DFT results

Crystal & Functional & Adsorbate Si–I bond length [Å] \\
\hline
adsorbed SiClI on Co/Si-terminated CoSi(100) & rev-vdW-DF2 & 2.94 \\